Calculated properties

| crystal | space group | method | formation energy [eV/atom] |
|---|---|---|---|
| AgCuZnSiTe4 | I-4 | HSE06 hybrid DFT | -0.28 |
| Tm3Au3Sb4 | I-43d | r2SCAN meta-GGA | -0.87 |